- gas-phase dissociation OsMe4⁻ → OsMe3⁻ + CH3: ωB97M-V//ωB97X-D3(BJ) (remark: not checked against measurements) ΔE_diss(0 K) 2.51 eV
- fcc Rh(111) with a thin melt-quenched Ta overlayer, 26×10¹⁴ atoms/cm² in the layer, 2-sample average, 100 Å² lateral cell: DFT (r2SCAN) (remark: a learned potential made the layer; the samples are probably one ordered structure) mean length of the Rh–Ta bonds joining the added atoms to the substrate 2.85 Å